HSE12 gives monoclinic ordered Ga0.2In0.8As0.1P0.3Sb0.6 (Pm) (remark: doubtful: it includes the strain energy of another functional's geometry) an energy relative to the composition-weighted average of GaIn4As2Sb3 and GaIn4P2Sb3 in their R3m forms of 0.230 meV per atom.